DFT results

Ta$_3$CN$_2$ (space group Pmm2), [100] axis strained uniaxially by -0.8% by PET-OMAD-S (machine-learned potential) => mean atomic volume 11 Å^3/atom